First-principles data

When the (11-21) surface of In2MoO6 (P321) is calculated with r2SCAN+rVV10, the γ_surf is 1.11 J/m². When the BaSm2Te4(100) surface (Pnma, No. 62) is calculated with r2SCAN, the γ_surf is 0.39 J/m². We ran r2SCAN+U on the NiSnO3(10-14) surface (R-3, No. 148) and found that its γ_surf is 1.26 J/m². When the Ba5ScO6(001) surface (C2/m, No. 12) is calculated with r2SCAN, the γ_surf is 0.30 J/m². When the CdAlAsS(11-20) surface (R3m, No. 160) is calculated with r2SCAN+rVV10, the γ_surf is 0.74 J/m². We ran r2SCAN on the Ta3Nb8SbO28F4(021) surface (Cmmm, No. 65) and found that its γ_surf is 0.75 J/m². We ran r2SCAN+rVV10 on the chalcopyrite ZnSnP2(116) surface (I-42d, No. 122) and found that its γ_surf is 1.05 J/m². We ran r2SCAN+rVV10 on the Au3Al(NO2)4(NO3)16(011) surface (P-1, No. 2) (remark: may be polar) and found that its γ_surf is 0.30 J/m². When the La3AuO(001) surface (Pnma, No. 62) is calculated with r2SCAN, the γ_surf is 0.99 J/m². We ran r2SCAN on the BaPdBi(211) surface (Pnma, No. 62) (remark: perhaps lowered by a distortion) and found that its γ_surf is 0.45 J/m². We ran r2SCAN on the Nb2ReMn3(11-22) surface (P63/mmc, No. 194) and found that its γ_surf is 2.52 J/m². When the Zr3Ni3Sb4(321) surface (I-43d, No. 220) (ISPIN = 1) is calculated with r2SCAN+rVV10 (remark: may be polar), the γ_surf is 1.64 J/m². When the La3Au9In2(013) surface (Immm, No. 71) is calculated with r2SCAN (remark: perhaps lowered by a distortion), the γ_surf is 0.86 J/m². We ran r2SCAN on the Bi3InTa4O16(011) surface (P2, No. 3) and found that its γ_surf is 0.91 J/m². We ran r2SCAN+rVV10 on the Rb2CdSnTe4(100) surface (I-42m, No. 121) and found that its γ_surf is 0.30 J/m². We ran r2SCAN on the Sc5Sn(100) surface (Cmmm, No. 65) and found that its γ_surf is 1.19 J/m².